DFT results

* Pd6PtAu2Cd9 (space group Cmmm), (313) surface: the study of adsorption in HSE06 (starting from r²SCAN's structures) adsorption energy of H by HSE06 -0.28 eV, adsorption energy of S by HSE06 -0.71 eV, adsorption energy of H less that of S by HSE06 0.42 eV
* MgMo9Zn7Al18Ge(100) surface (space group P1, #1): the study of adsorption in HSE06 (starting from r²SCAN's structures) (remark: on one of two sides that nearly tie) adsorption energy of H by HSE06 -0.72 eV, adsorption energy of H less that of N by HSE06 0.50 eV
* Ga3AlTa2Sb2O16(010) surface (space group P1, #1): the study of adsorption in HSE06 (starting from r²SCAN's structures) adsorption energy of H by HSE06 -0.54 eV
* PdTi2O6 (space group P42/mnm), (110) surface: the study of adsorption in HSE06 (starting from r²SCAN's structures) adsorption energy of H by HSE06 -3.28 eV
* Cu4Au2Te(001) surface (space group P4/nmm, #129): the study of adsorption in HSE06 (starting from r²SCAN's structures) adsorption energy of H by HSE06 1.13 eV, adsorption energy of CO by HSE06 -0.49 eV, adsorption energy of H less that of CO by HSE06 1.62 eV
* HfNbBC(111) surface (space group Cmcm, #63): the study of adsorption in HSE06 (starting from r²SCAN's structures) adsorption energy of H by HSE06 -0.69 eV
* Cu2NiTe2(001) surface (space group P21/m, #11): the study of adsorption in HSE06 (starting from r²SCAN's structures) adsorption energy of H by HSE06 0.19 eV, adsorption energy of CO by HSE06 -0.39 eV, adsorption energy of H less that of CO by HSE06 0.58 eV
* BaUSiO6(112) surface (space group P42/m, #84): the study of adsorption in HSE06 (starting from r²SCAN's structures) adsorption energy of H by HSE06 -0.37 eV
* Nb4CuC3Bi(0001) surface (space group P3m1, #156): the study of adsorption in HSE06 (starting from r²SCAN's structures) adsorption energy of H by HSE06 -0.39 eV
* chalcopyrite ZnGeP2 (space group I-42d), (110) surface, slab: large: the study of adsorption in HSE06 (starting from r²SCAN's structures) adsorption energy of H by HSE06 -0.28 eV
* ScNiC2 (space group P4/nmm), (110) surface: the study of adsorption in HSE06 (starting from r²SCAN's structures) adsorption energy of H by HSE06 -0.76 eV, adsorption energy of CO by HSE06 -1.76 eV, adsorption energy of H less that of CO by HSE06 1.00 eV